Computed values

Tutton salt Cs₂Ni(SO₄)₂·6H₂O; r2SCAN+U; elastic constant (C44) 8.9 GPa; elastic constant (C55) 14.6 GPa; elastic constant (C66) 5.5 GPa; elastic constant (C15) -6.3 GPa; elastic constant (C25) 0.8 GPa; elastic constant (C35) -3.5 GPa
Ca7Ge3N2 [Cmmm]; r2SCAN meta-GGA; elastic constant (C44) 37.5 GPa; elastic constant (C55) 43.2 GPa; elastic constant (C66) 31.5 GPa
MoCr₃N [Pm3̄m]; r2SCAN meta-GGA; elastic constant (C11) 349 GPa; elastic constant (C12) 90.3 GPa; elastic constant (C44) 116 GPa
Ca₂ZrSe₄ [Pbam]; r2SCAN+rVV10; elastic constant (C11) 88.9 GPa; elastic constant (C12) 45.4 GPa; elastic constant (C13) 32.3 GPa; elastic constant (C22) 68.0 GPa; elastic constant (C23) 39.9 GPa; elastic constant (C33) 103 GPa
BaCu₅ZnP₂ [P4/mmm]; r2SCAN meta-GGA; elastic constant (C11) 180 GPa; elastic constant (C12) 4.5 GPa; elastic constant (C13) 68.8 GPa; elastic constant (C33) 119 GPa; elastic constant (C44) 42.3 GPa; elastic constant (C66) 14.0 GPa
YPo [Fm-3m]; r2SCAN+rVV10; elastic constant (C11) 150 GPa; elastic constant (C12) 14.4 GPa; elastic constant (C44) 2.4 GPa
Y₂CoAgC [P4/mmm]; r2SCAN meta-GGA; elastic constant (C11) 210 GPa; elastic constant (C12) 41.1 GPa; elastic constant (C13) 42.0 GPa; elastic constant (C33) 283 GPa; elastic constant (C44) 39.8 GPa; elastic constant (C66) 37.6 GPa
CaCoF₆ [R3̄]; r2SCAN+U; elastic constant (C11) 42.6 GPa; elastic constant (C12) -0.6 GPa; elastic constant (C13) 19.4 GPa; elastic constant (C33) 61.0 GPa; elastic constant (C44) 35.3 GPa; elastic constant (C14) -16.5 GPa
MnPtCl₆ [C2]; r2SCAN+U+rVV10; elastic constant (C11) 47.4 GPa; elastic constant (C12) 17.0 GPa; elastic constant (C13) 8.1 GPa; elastic constant (C22) 49.0 GPa; elastic constant (C23) 6.2 GPa; elastic constant (C33) 25.7 GPa
C32H28F6N8O4Zn [P-1]; r2SCAN+rVV10; elastic constant (C11) 16.7 GPa; elastic constant (C12) 11.5 GPa; elastic constant (C13) 11.5 GPa; elastic constant (C22) 24.1 GPa; elastic constant (C23) 14.4 GPa; elastic constant (C33) 33.1 GPa
SrPd₂F₈ [C2/m]; r2SCAN meta-GGA; elastic constant (C11) 66.1 GPa; elastic constant (C12) 32.7 GPa; elastic constant (C13) 18.5 GPa; elastic constant (C22) 127 GPa; elastic constant (C23) 31.1 GPa; elastic constant (C33) 92.6 GPa
Mg₃BiSb [P2₁/m]; r2SCAN+rVV10; elastic constant (C11) 52.5 GPa; elastic constant (C12) 21.5 GPa; elastic constant (C13) 13.5 GPa; elastic constant (C22) 71.5 GPa; elastic constant (C23) 15.0 GPa; elastic constant (C33) 48.1 GPa
FeGa₂SeS₃ [P1]; r2SCAN meta-GGA; elastic constant (C44) 38.7 GPa; elastic constant (C55) 38.0 GPa; elastic constant (C66) 37.6 GPa; elastic constant (C14) 0.4 GPa; elastic constant (C15) -2.4 GPa; elastic constant (C16) 1.7 GPa
Sr4Ca8Mg [C2/m]; r2SCAN meta-GGA; elastic constant (C46) 2.6 GPa
Ge₄P₃ [R3̄m]; r2SCAN+rVV10; elastic constant (C11) 155 GPa; elastic constant (C12) 41.8 GPa; elastic constant (C13) 29.3 GPa; elastic constant (C33) 119 GPa; elastic constant (C44) 30.7 GPa; elastic constant (C14) -4.0 GPa
Zr5TiIn6 [Immm]; r2SCAN meta-GGA; elastic constant (C11) 144 GPa; elastic constant (C12) 74.0 GPa; elastic constant (C13) 77.2 GPa; elastic constant (C22) 143 GPa; elastic constant (C23) 75.4 GPa; elastic constant (C33) 143 GPa